Simulation summary

r2SCAN+rVV10 predicts that a surface O atom (bonded to Si; accepting an H bond from N, accepting an H bond from O; level with the adsorbate-free surface's top heavy atom) beside reacted Nb(NtBu)(NEt2)3 (turned into C16H41N4Nb (with H2 from the slab, on O)) on hydroxylated α-cristobalite SiO2(101) (single silanols, 4.9 OH/nm²) (adsorbed at an areal density of 0.61/nm²) (remark: other products may be lower) has an interatomic distance between bonded O and Si atoms of 1.57 angstrom, a H···A distance as acceptor A in O–H···A of 1.65 angstrom and a H···A distance as acceptor A in N–H···A of 1.66 angstrom.